{"formula": "hydroxylated (0001) surface of wurtzite ZnO with 5.6 bridging OH groups per nm²", "case": "surface Zn atom (bonded to 4 O; 1.3 Å below the adsorbate-free surface's top heavy atom; one of 2 alike) beside the adsorbed product of the step O-ZnMe* + H2O → O-Zn(OH)* + CH4 (earlier: ZnMe2 binds at O-H and loses Me as CH4), coverage 0.92 per nm²", "xc": "r2SCAN+rVV10", "remark": "the slab has an unscreened polarization field; the product may have lower forms", "shortest bond length Zn-O [Å]": 1.98, "longest bond length Zn-O [Å]": 2.03}